Simulation summary

Calculations on the neutral copper vacancy in YCu$_6$O$_8$Cl (Fm$\bar{3}$m, #225) (supercell size: 32 atoms, reference: pure elements) with r²SCAN yield a formation energy E$_f$ of 2.9 eV.